Simulation summary

| Crystal | Space group | System | Functional | Result |
|---|---|---|---|---|
| ZnMo₃ | Pm-3n | - | r2SCAN+rVV10 | V/N 14.9 Å³ per atom |
| AlCuNi₂ | I4/mmm | (001) in-plane biaxial strain of +1% | rev-vdW-DF2 | V/N 11.5 Å³ per atom |
| SnPtScLi | F-43m | (001) in-plane biaxial strain of +3% | TPSS | V/N 17.6 Å³ per atom |
| TiSiO4 | Cmmm | - | DFT-PBEsol | electron effective mass m* 0.82 m₀ |